Calculated properties

We ran PBEsol on HSE06 geometries on the Nᵢ–Nᵢ complex in wurtzite gallium(III) nitride [P6₃mc] (charge +1, spin 1/2, about C1 symmetry, nucleus: N with 1 N at 1.40 Å and 3 Ga at 1.94 to 2.01 Å, 1.4 Å from the atom with the most spin) and found that its ¹⁴N Fermi contact hyperfine constant is -0.71 MHz, its ¹⁴N dipolar HFCC A_dip (A∥ = A_iso + 2A_dip) is 2.43 MHz, its ¹⁴N nuclear quadrupole coupling constant is 3.98 MHz and its spin density integrated over the atom's Voronoi cell is 0.044 electrons.
We ran DD-PBE0 on HSE06 geometries on an Au_{Si} center in beta-silicon nitride (charge 0, spin 1/2, about C1 symmetry, nucleus: N with 3 Si at 1.73 to 1.74 Å, 2.67 Å from the atom with the most spin) (remark: the ground state is unsure) and found that its ¹⁴N Fermi contact hyperfine constant is 3.73 MHz, its ¹⁴N dipolar HFCC A_dip (A∥ = A_iso + 2A_dip) is 1.72 MHz, its ¹⁴N nuclear quadrupole coupling constant is -2.22 MHz and its spin density integrated over the atom's Voronoi cell is 0.029 electrons.
We ran r²SCAN on HSE06 geometries on the Nᵢ–Oᵢ complex in 4H-silicon carbide (4H polytype, charge +2, spin 1/2, about Cs symmetry, nucleus: N with 2 C at 1.39 to 1.43 Å and 1 Si at 1.68 Å, part of the defect and with the most spin) (remark: in a test radical the isotropic part was over 25% off the all-electron value) and found that its ¹⁴N Fermi contact hyperfine constant is 23.7 MHz and its ¹⁴N dipolar HFCC A_dip (A∥ = A_iso + 2A_dip) is 18.9 MHz.
We ran DD-PBE0 on HSE06 geometries on a Nᵢ center in c-boron nitride (charge 0, spin 1/2, about D2 symmetry, nucleus: N with 4 B at 1.53 to 1.58 Å, 2.24 Å from the atom with the most spin, mean of 4 alike) and found that its ¹⁴N Fermi contact hyperfine constant is 11.1 MHz, its ¹⁴N dipolar HFCC A_dip (A∥ = A_iso + 2A_dip) is 2.22 MHz, its ¹⁴N nuclear quadrupole coupling constant is -0.62 MHz and its spin density integrated over the atom's Voronoi cell is 0.035 electrons.
We ran r²SCAN on HSE06 geometries on an As_{Al} center in w-aluminum nitride (charge -3, spin 1/2, about C1 symmetry, nucleus: N with 3 Al at 1.79 to 1.81 Å, 2.57 Å from the atom with the most spin) (remark: this charge is never the stable one; in a test radical the isotropic part was over 25% off the all-electron value) and found that its ¹⁴N Fermi contact hyperfine constant is 45.9 MHz and its ¹⁴N dipolar HFCC A_dip (A∥ = A_iso + 2A_dip) is 8.80 MHz.
We ran PBEsol on HSE06 geometries on a vacancy of N in Si2N2O [Cmc21] (charge 0, spin 1/2, about C1 symmetry, nucleus: N with 3 Si at 1.71 to 1.73 Å, 1.72 Å from the atom with the most spin) (remark: a lower, rearranged state exists; the state is in doubt) and found that its ¹⁴N Fermi contact hyperfine constant is 17.3 MHz, its ¹⁴N dipolar HFCC A_dip (A∥ = A_iso + 2A_dip) is 1.77 MHz, its ¹⁴N nuclear quadrupole coupling constant is -1.92 MHz and its spin density integrated over the atom's Voronoi cell is 0.037 electrons.
When a N_{O} center in rutile stannic oxide (charge +2, spin 1/2, about C1 symmetry, nucleus: N with 1 O at 1.40 Å and 2 Sn at 2.06 to 2.25 Å, part of the defect and with the most spin) is calculated with HSE (remark: this charge is never the stable one), the ¹⁴N Fermi contact hyperfine constant is 43.8 MHz, the ¹⁴N dipolar HFCC A_dip (A∥ = A_iso + 2A_dip) is 41.3 MHz, the ¹⁴N nuclear quadrupole coupling constant is -5.10 MHz, the EFG asymmetry parameter η is 0.80, the spin density integrated over the atom's Voronoi cell is 0.797 electrons and the local s-channel spin population (PAW-sphere projection) is 0.026 electrons.